DFT results

Within PBEsol on HSE06 geometries, the vacancy–S complex (Vac_O–S_O) in monoclinic HfO₂ (charge +1, spin 1/2, on the O site with 3 Hf at a mean 2.08 Å and the O site with 3 Hf at a mean 2.08 Å, about C1 symmetry, nucleus: Hf with 6 O at 2.03 to 2.24 Å and 1 S at 3.24 Å, 3.43 Å from the atom with the most spin) (remark: hardly checked against measurements for such a metal; the orbital term is left out, and may be large; the isotropic part lacks core polarization) is found to have an isotropic component of the ¹⁷⁷Hf hyperfine tensor of 130 MHz and a ¹⁷⁷Hf anisotropic hyperfine parameter b (A∥ = a + 2b) of 9.42 MHz.